Simulation summary

BiCl<sub>3</sub> (C2/m), with the lattice vectors of BiBr<sub>3</sub> by PBE+D3(BJ) (remark: without LO-TO splitting) → highest-frequency Γ mode without LO–TO splitting 236 cm-1
MgCdAsCl (P-6m2) by PET-OMAD-S (machine-learned potential) (remark: without LO-TO splitting) → highest-frequency Γ mode without LO–TO splitting 216 cm-1
B20 OsSi by GGA-PBE (remark: without LO-TO splitting) → highest-frequency Γ mode without LO–TO splitting 469 cm-1
Fe<sub>3</sub>CoPdCu (Amm2) by PET-OMat-S (machine-learned potential) (remark: without LO-TO splitting) → highest-frequency Γ mode without LO–TO splitting 256 cm-1
SnZnTe<sub>2</sub>, 2D sheet by GGA-PBEsol (remark: without LO-TO splitting) → highest-frequency Γ mode without LO–TO splitting 213 cm-1
WNiSi<sub>4</sub> (C2/m) by PET-OMat-S (machine-learned potential) (remark: without LO-TO splitting) → highest-frequency Γ mode without LO–TO splitting 398 cm-1
La<sub>2</sub>PtSiO<sub>6</sub> (P4/mmm) by SevenNet-0 (machine-learned potential) (remark: without LO-TO splitting) → highest-frequency Γ mode without LO–TO splitting 921 cm-1
CuAu-ordered In<sub>0.5</sub>Ga<sub>0.5</sub>Sb by GGA-PBE (remark: without LO-TO splitting) → highest-frequency Γ mode without LO–TO splitting 188 cm-1